grain boundary diffusion of Ag along the Σ5 (210)[001] symmetric tilt grain boundary in fcc Rh was studied in DFT (PBEsol) (remark: the same calculation in r2SCAN missed its lab check), where its Em of the Ag–vacancy complex on Rh sites, ∥ [001] equals 1.72 eV, its Em of the Ag–vacancy complex on Rh sites, ∥ [1-20] equals 1.93 eV, its Ag interstitial(cy) migration barrier along [001] equals 1.59 eV and its Ag interstitial(cy) migration barrier along [1-20] equals 2.13 eV.